{"compound": "amorphous mixed oxide of indium, gallium and zinc in the atomic proportions 3:1:1", "system": "O atom (of those within 4 Å) whose 1s level changes most at interstitial H (charge -1)", "method": "LAK ΔSCF on r²SCAN geometries", "remark": "not checked against measurements; a learned potential made the glass; without the cell's charged background, about 0.2 eV higher per unit of positive charge; some sites aren't minima in HSE06; some sites include a lasting rearrangement of the glass; most sites probably have a lower form", "average O 1s binding energy shift of 32 sites with respect to the O average in the defect-free film [eV]": -0.45, "ΔBE(O 1s) relative to the O mean in the defect-free film (min of 32 sites) [eV]": -1.18, "ΔBE(O 1s) relative to the O mean in the defect-free film (max of 32 sites) [eV]": 0.71, "average O 1s BE shift for the 3 sites with 2 In and 1 Ga nearest neighbors (vs. the O mean in the defect-free film) [eV]": -0.34, "average O 1s BE shift for the 4 sites with 2 In and 1 Zn nearest neighbors (vs. the O mean in the defect-free film) [eV]": -0.83, "average O 1s BE shift for the 3 sites with 3 In and 1 Zn nearest neighbors (vs. the O mean in the defect-free film) [eV]": -0.62}
{"compound": "hydroxylated hexagonal La2O3(0001) (10.0 OH/nm²)", "system": "surface O atom (bonded to 5 La; 3.3 Å below the adsorbate-free surface's top heavy atom) beside reacted XeF2 (split into Xe (with no bond to the surface) and 2 × F (on La)), adsorbed at a surface density of 0.83 × 10¹⁴ per cm²", "method": "r²SCAN ΔSCF on r²SCAN+rVV10 geometries", "remark": "its lab check passed, but had no case like this; one of several forms of this termination; the surface is metastable, as it has a lower form; the substrate's O line converged slowly; other products may be lower; a little less sure, as it converged slowly", "O 1s chemical shift referenced to the substrate's own O 1s line [eV]": -0.25, "final-state component of the O 1s CLS (referenced to the substrate line) [eV]": -0.17}
{"compound": "indium zinc oxide (amorphous, 2 In per 1 Zn)", "system": "O atom (neighbours Zn at 2.02 Å (which has 3 O), In at 2.16 Å (5 O), In at 2.20 Å (6 O), In at 2.24 Å (6 O); 3.2 Å from the defect) at interstitial H (charge -1; as H on metal; nearest metals Zn at 1.6 Å, Zn at 1.7 Å, In at 2.9 Å, In at 3.3 Å and Zn at 3.6 Å)", "method": "r²SCAN ΔSCF", "remark": "not checked against measurements; a learned potential made the glass; usually not the lowest form at this charge; includes a lasting rearrangement of the glass; without the cell's charged background, about 0.2 eV higher per unit of positive charge", "O 1s XPS binding energy shift vs. the mean over O atoms in the defect-free film [eV]": 0.28}
{"compound": "gallium zinc oxide (amorphous, 1 Ga per 1 Zn)", "system": "O atom (neighbours Ga at 1.92 Å (which has 4 O), Ga at 1.92 Å (4 O), Zn at 2.04 Å (5 O), Zn at 2.08 Å (4 O)), defect-free quenched configuration #3", "method": "HSE06 ΔSCF on r²SCAN geometries", "remark": "not checked against measurements; a learned potential made the glass", "O 1s XPS binding energy shift vs. the mean over O atoms in the defect-free film [eV]": 0.40}
{"compound": "bare Ir(111) surface", "system": "O atom (bonded to C and Ti) of intact adsorbed Ti(OiPr)4, adsorbed at a surface density of 0.63 × 10¹⁴ per cm²", "method": "RPBE ΔSCF on r²SCAN+rVV10 geometries", "remark": "not checked against measurements; a charge-transfer final state, so the main line may lie higher", "core-level O 1s binding-energy shift (relative to O bonded to C and Ti in gaseous Ti(OiPr)4, after adding the adsorbate-free surface's work function) [eV]": 0.46}
{"compound": "amorphous Ga-Zn oxide (Ga:Zn = 2:1)", "system": "O atom (neighbours Ga at 1.84 Å (which has 4 O), Ga at 1.95 Å (3 O), Zn at 2.03 Å (4 O), Zn at 2.38 Å (5 O); 3.26 Å from the defect) at an O vacancy (charge 0; the missing O was bonded to 2 Ga and 1 Zn; nearest metals Ga at 1.5 Å, Ga at 1.5 Å, Zn at 2.3 Å, Ga at 2.9 Å and Ga at 3.3 Å)", "method": "HSE06 ΔSCF on r²SCAN geometries", "remark": "not checked against measurements; a learned potential made the glass", "O 1s XPS binding energy shift vs. the mean over O atoms in the defect-free film [eV]": -0.14}
{"compound": "monoclinic ZrO2", "system": "defect pair of a gallium substitutional on zirconium and a germanium substitutional on zirconium, charge -1, atom: O with 1 Ge at 1.88 Å and 2 Zr at 2.20 to 2.22 Å, 1.9 Å from the defect", "method": "HSE06 ΔSCF on r²SCAN geometries", "remark": "such values missed their lab check", "O 1s XPS chemical shift vs. the equivalent site in the defect-free crystal [eV]": -0.31, "O 1s binding energy minus its site-averaged value in the defect-free lattice [eV]": -0.06}
{"compound": "amorphous mixed oxide of indium, gallium and zinc in the atomic proportions 2:1:2", "system": "hydroxyl's O at an O vacancy holding two H (charge +2)", "method": "LAK ΔSCF on r²SCAN geometries", "remark": "a learned potential made the glass; without the cell's charged background, about 0.2 eV higher per unit of positive charge; some sites aren't minima in HSE06; some sites include a lasting rearrangement of the glass", "average O 1s binding energy shift of 7 sites with respect to the O average in the defect-free film [eV]": 1.62, "ΔBE(O 1s) relative to the O mean in the defect-free film (min of 7 sites) [eV]": 1.15, "ΔBE(O 1s) relative to the O mean in the defect-free film (max of 7 sites) [eV]": 2.04}
{"compound": "HfO2/SiO2 on Si(001)", "system": "O atom (bonded to 3 Hf at 2.01 to 2.21 Å; 0.3 Å from the defect's centre; 3.2 Å into the amorphous HfO2 from the SiO2/HfO2 interface nearest the channel's upper face) at an O vacancy (charge +2; 3.5 Å into the amorphous HfO2 from the SiO2/HfO2 interface nearest the channel's upper face) in a stack", "method": "PBEsol ΔSCF on HSE06 geometries", "remark": "atoms' shifts narrowly missed their lab check; one small model of the interface; atoms move off their sites; the defect has rebonded away from its first site; a final state kept from drawing electrons into an empty level; without the defect, a final state kept from drawing electrons into an empty level", "O 1s BE shift vs. the same atom without the defect [eV]": 0.80, "ΔE_B^initial(O 1s) vs. the same atom without the defect [eV]": 0.71, "final-state component of the O 1s CLS vs. the same atom in the defect-free cell [eV]": 0.09}
{"compound": "amorphous mixed oxide of indium, gallium and zinc in the atomic proportions 1:3:6", "system": "O atom (neighbours Zn at 1.95 Å (which has 4 O), Zn at 1.96 Å (4 O), Zn at 2.01 Å (4 O), Zn at 2.11 Å (4 O); 2.0 Å from the defect) at an O vacancy (charge +2; the missing O was bonded to 1 Ga and 3 Zn; nearest metals Zn at 2.0 Å, Zn at 2.1 Å, Zn at 2.1 Å, Ga at 2.5 Å and Zn at 3.2 Å)", "method": "LAK ΔSCF on r²SCAN geometries", "remark": "not checked against measurements; a learned potential made the glass; without the cell's charged background, about 0.2 eV higher per unit of positive charge", "O 1s XPS binding energy shift vs. the mean over O atoms in the defect-free film [eV]": 0.19}
{"compound": "a-HfO2/a-SiO2 stack", "system": "O atom (bonded to 2 Si at 1.65 to 1.72 Å and 1 Hf at 2.40 Å; 3.5 Å from the defect's centre; 1.5 Å into the amorphous SiO2 from the interface) at interstitial H (charge +1; 0.9 Å into the amorphous SiO2 from the interface) in a stack", "method": "r²SCAN ΔSCF on HSE06 geometries", "remark": "atoms' shifts narrowly missed their lab check; one small model of the interface; includes this model's interface dipole", "O 1s chemical shift from the average binding energy in the bulk-like region of the amorphous HfO2 in the absence of the defect [eV]": 2.82}
{"compound": "amorphous mixed oxide of indium, gallium and zinc in the atomic proportions 3:1:2", "system": "O atom (neighbours Zn at 1.97 Å (which has 4 O), In at 2.10 Å (6 O), In at 2.19 Å (4 O), In at 2.42 Å (7 O); 3.58 Å from the defect) at an O vacancy (charge 0; the missing O was bonded to 3 In and 1 Ga; nearest metals In at 1.9 Å, In at 2.1 Å, In at 2.3 Å, Ga at 2.9 Å and Zn at 3.3 Å)", "method": "r²SCAN ΔSCF", "remark": "not checked against measurements; a learned potential made the glass", "O 1s XPS binding energy shift vs. the mean over O atoms in the defect-free film [eV]": -0.51}